Simulation summary

interstitial O near the interface of amorphous HfO2 on amorphous In2O3, 6.8 Å into the amorphous In2O3 from interface 1, bonded to 1 In + 2 O at charge +2, bonded to 4 In at charge -2 by TASK (remark: one site in one model; a metastable level in HSE06; the glass itself may hold the carrier; the defect moves or rebonds away from this site; its depth differs with its charge; the same calculation in HSE06 missed its lab check) → +2/+1 trap level above the valence band edge of amorphous In2O3 0.94 eV